Calculated properties

silicon atom replacing aluminum at the Σ3 [1-10](111) symmetric tilt grain boundary in RhAl of CsCl type, one solute atom per 0.61 nm² by GGA-PBEsol (remark: not checked against measurements) -> energy of the solute at its most stable segregation site minus that on a substitutional site in bulk RhAl -0.61 eV